Calculated properties

At the GW (G₀W₀@PBEsol) level, layered CoLiO2 (R-3m) shows a calculated smallest direct gap of 1.886 eV.